{"compound": "RuCo4Al5", "space_group": "P4/mmm", "method": "PET-OMat-S (machine-learned potential)", "minimum optical phonon frequency ω_min at the Γ point (imaginary modes negative) [1/cm]": 96.24}